DFT results

According to r2SCAN+rVV10, a P6₃/mmc Co(0001)/R3̄m CdCN₂(011̄2) stack (remark: this method failed a lab check: work of separation) has a work of separation of 1.20 J/m².
According to r²SCAN, the (31-2) surface of Y4HfN5 (space group C2/m) has a surface energy of 1.2 J/m².
According to r2SCAN+rVV10, a P2₁/m TiS₃(101̄)/Fm3̄m Rb₂S(110) stack has a work of separation of 0.496 J/m², a shortest distance across of 2.11 Å and an interface dipole of 1.75 eV.
According to r2SCAN+rVV10 with HSE06 band edges, Fm3̄m MgO(100)/P6₃/mmc MgMoN₂(0001), fit 3 has a valence offset (film less substrate) of -4.67 eV and a conduction offset (film less substrate) of 0.742 eV.
At the r2SCAN+rVV10 level, a P3̄m1 MgCl₂(0001)/P6₃/mmc InSe(0001) stack shows a work of separation of 0.177 J/m², a shortest distance across of 3.59 Å and an interface dipole of -0.0605 eV.
At the r2SCAN+rVV10 level, a P6₃/mmc MoS₂(0001)/P3̄m1 CaI₂(0001) stack shows a work of separation of 0.204 J/m², a shortest distance across of 3.66 Å and an interface dipole of 0.137 eV.
At the r2SCAN+rVV10 level, P6/mmm ThIr5(11-21) on Immm Na2PtO2(011) (remark: this method failed a lab check: work of separation) shows a work of separation of 1.36 J/m².
According to r2SCAN+rVV10, a Fm3̄m HfN(100)/R3̄ BaSnF₆(101̄0) stack (remark: this method failed a lab check: work of separation) has a work of separation of 1.86 J/m².
At the r2SCAN+rVV10 level, P21/m ZrSe3(001) on Fd-3m Bi2Sn2O7(110) shows a work of separation of 0.263 J/m², a shortest distance across of 3.01 Å and an interface dipole of -0.612 eV.
At the r2SCAN+rVV10 with HSE06 band edges level, C2/m Ga₂O₃(100)/F4̄3m BeTe(110) shows a valence offset (film less substrate) of -3.36 eV and a conduction offset (film less substrate) of -1.58 eV.
According to r2SCAN+rVV10, a P6₃mc CdS(101̄0)/I4/mmm Ba₂ZnN₂(110) stack, fit 3 has a work of separation of 0.814 J/m², a shortest distance across of 2.24 Å and an interface dipole of 2.05 eV.
According to r²SCAN, Hf3Bi on amorphous HfO2 (remark: a learned potential made the glass) has a work function of the parted electrode of 3.55 eV and a unrelaxed work of separation of 2.32 J/m².